Simulation summary

tetragonal CaRh2Si2 [I4/mmm] / r2SCAN+rVV10 / energy width of the hyperbolic regime: 0.00 eV / CIE 1976 a,b chroma: 9 / lightness in CIE L*a*b* colour space: 76 / a*: 0.00 / b* color value (+ yellow, − blue): 9 / minimum ħω_p over polarizations: 4.18 eV